Simulation summary

With HISS + transition-state theory with r2SCAN prefactors, we obtain for a 2H-filled V_O in a-InGaZnO4 (cooled at 270 K/ps) (site-averaged) (remark: a learned potential made the glass; not checked against measurements; a larger cell would probably lower r2SCAN's barrier at some sites) a common logarithm of the lowest-barrier rate per second for two H on metal sites combining into H2, q = 0, 100 °C of -11.8, a common logarithm of the lowest-barrier rate per second for two H on metal sites combining into H2, q = 0, 250 °C of -4.6 and a common logarithm of the lowest-barrier rate per second for two H on metal sites combining into H2, q = 0, 400 °C of -0.5.